DFT results

r²SCAN gives the Al(Zr)–Mg(Zr) pair in monoclinic zirconia (remark: the host may rearrange around Al_Zr–Mg_Zr(+2); the host may rearrange around Al_Zr–Mg_Zr(+1)) a (2+/1+) charge transition level above the VBM of -0.29 eV.
HSE06 gives F(Se) in α-tin selenide in Pnma, #62 a (1+/0) charge transition level above the VBM of 1.04 eV and a donor ionization energy (1+/0) of 0.00 eV.
DD-RSH-CAM gives S(i) in triclinic YPSe3S in P-1, #2 a (2+/0) charge transition level above the VBM of 0.34 eV and a (2+/0) charge transition level below the CBM of 2.25 eV.
HSE06 gives Si on Al's site in Ag2GaAlSe4 in I-4 a (1+/0) charge transition level above the VBM of 1.86 eV and a donor ionization energy (1+/0) of 0.02 eV.
HSE06 predicts that the Sn(C)–C(i) pair in cubic diamond (carbon) (remark: Sn_C–C_i(-1) may not be converged; Sn_C–C_i(-2) may not be converged) has a (1−/2−) charge transition level above the VBM of 5.15 eV and a (1−/2−) charge transition level below the CBM of 0.16 eV.
r2SCAN+rVV10 with HSE06 band edges gives Sr(Ag) in monoclinic Ag2CdSnSe3S in Cm, #8 a (1+/0) charge transition level above the VBM of 0.81 eV and a donor ionization energy (1+/0) of 0.01 eV.
DD-RSH-CAM gives Zn vacancy in Mg2CdZnS4 in I-42m (remark: further charges may be stable) a (4+/3+) charge transition level above the VBM of 0.49 eV, a (4+/3+) charge transition level below the CBM of 3.81 eV, a (3+/2+) charge transition level above the VBM of 0.50 eV, a (3+/2+) charge transition level below the CBM of 3.80 eV, a (2+/0) charge transition level above the VBM of 1.44 eV and a (2+/0) charge transition level below the CBM of 2.87 eV.
r2SCAN with HSE06 band edges gives O(i) in brownmillerite-type dicalcium aluminate (remark: further charges may be stable) an acceptor ionization energy (0/1−) of 1.47 eV, a (0/1−) charge transition level below the CBM of 3.83 eV, a (1−/2−) charge transition level above the VBM of 1.51 eV and a (1−/2−) charge transition level below the CBM of 3.79 eV.
r2SCAN with HSE06 band edges gives Si on N's site in CaCuN in P42/mmc (remark: further charges may be stable) an acceptor ionization energy (0/1−) of 1.09 eV and a (0/1−) charge transition level below the CBM of 0.30 eV.
r2SCAN+rVV10 with HSE06 band edges predicts that O(As) in rhombohedral HgIn4As4Se in R3m, #160 (Wyck. 3a, frac. coords. 0 0 0.05) has a (1+/0) charge transition level above the VBM of 0.30 eV and a donor ionization energy (1+/0) of 0.00 eV.
HSE06 predicts that N(S) in tetragonal AgCuHgGeS4 in I-4, #82 (remark: further charges may be stable) has an acceptor ionization energy (0/1−) of 0.34 eV and a (0/1−) charge transition level below the CBM of 0.70 eV.
DD-RSH-CAM predicts that Cl on O's site in H-LaBO3 in P21/m (site 2e at 0.83 0.25 0.88) has a (1+/0) charge transition level above the VBM of 5.79 eV, a donor ionization energy (1+/0) of 2.32 eV, an acceptor ionization energy (0/1−) of 5.94 eV and a (0/1−) charge transition level below the CBM of 2.17 eV.
r2SCAN+rVV10 with HSE06 band edges predicts that Zn on Se's site in Mg4ZnSe5 in R3m (site 3a at 0 0 0.95) (remark: further charges may be stable) has a (2+/0) charge transition level above the VBM of 2.04 eV and a (2+/0) charge transition level below the CBM of 1.01 eV.
HSE06 gives Zr on Sc's site in Sc2Se3 in C2/m (site 4g at 0 0.33 0) a (1+/0) charge transition level above the VBM of 1.39 eV and a donor ionization energy (1+/0) of 0.01 eV.
HSE06 gives Dy(Cd) in tetragonal tricadmium silicate in P4/nmm, #129 (4d position, fractional coordinates 0, 0, 0) (remark: further charges may be stable; 4f levels left out) a (1+/0) charge transition level above the VBM of 2.50 eV and a donor ionization energy (1+/0) of 0.02 eV.
HSE06 gives interstitial H in PbTi2O6 in C2/m a (1+/0) charge transition level above the VBM of 2.22 eV and a donor ionization energy (1+/0) of 0.00 eV.